DFT results

crystal  symmetry  method  result
iron carbide (Fe8C)  I4/mmm, no. 139  r2SCAN meta-GGA  r.m.s. velocity on the Fermi surface 4.26 10⁵ m/s; ω_p²(majority spin) − ω_p²(minority spin) 9.1 eV²
L12 MnPt3  Pm-3m, no. 221  r2SCAN meta-GGA  r.m.s. velocity on the Fermi surface 5.52 10⁵ m/s; ω_p²(majority spin) − ω_p²(minority spin) 10.0 eV²
Ti-Mo-Al compound TiMo2Al  Fm-3m, no. 225  r2SCAN meta-GGA  r.m.s. velocity on the Fermi surface 3.37 10⁵ m/s
Chevrel phase LuMo6S8  -  r2SCAN meta-GGA  r.m.s. velocity on the Fermi surface 2.11 10⁵ m/s; anisotropy ratio of the plasma frequency (max/min) 2.11
tantalum niobium oxide (TaNb2O3)  P4/mmm, no. 123  r2SCAN meta-GGA  r.m.s. velocity on the Fermi surface 6.51 10⁵ m/s
terbium tungsten carbide (TbWC2)  Pnma, no. 62  r2SCAN meta-GGA  r.m.s. velocity on the Fermi surface 4.28 10⁵ m/s
CsRh2Bi2  I4/mmm  r2SCAN meta-GGA  r.m.s. velocity on the Fermi surface 5.69 10⁵ m/s; ωp,mid/ωp,min 1.8
zirconium palladium silicide (ZrPdSi)  Pnma, no. 62  r2SCAN meta-GGA  r.m.s. velocity on the Fermi surface 3.34 10⁵ m/s; anisotropy ratio of the plasma frequency (max/min) 1.31
inverse perovskite Ca3SnN  -  r2SCAN meta-GGA  r.m.s. velocity on the Fermi surface 3.73 10⁵ m/s
scandium molybdenum carbide (Sc2Mo2C3)  C2/m, no. 12  r2SCAN meta-GGA  r.m.s. velocity on the Fermi surface 4.31 10⁵ m/s
scandium nickel silicide (ScNi2Si2)  I4/mmm, no. 139  r2SCAN meta-GGA  r.m.s. velocity on the Fermi surface 4.45 10⁵ m/s
trititanium pentoxide (Ti3O5)  C2/m, no. 12  r2SCAN meta-GGA  r.m.s. velocity on the Fermi surface 2.63 10⁵ m/s
Y3Co3Si7  Amm2  r2SCAN meta-GGA  r.m.s. velocity on the Fermi surface 4.07 10⁵ m/s
L10 TaIr  -  r2SCAN meta-GGA  r.m.s. velocity on the Fermi surface 7.27 10⁵ m/s
Th-Mn-Rh compound ThMnRh2  Fm-3m, no. 225  r2SCAN meta-GGA  r.m.s. velocity on the Fermi surface 5.11 10⁵ m/s; ω_p²(majority spin) − ω_p²(minority spin) -0.7 eV²
La2C2H  C2/c, no. 15  r2SCAN meta-GGA  r.m.s. velocity on the Fermi surface 3.35 10⁵ m/s; ωp,mid/ωp,min 1.7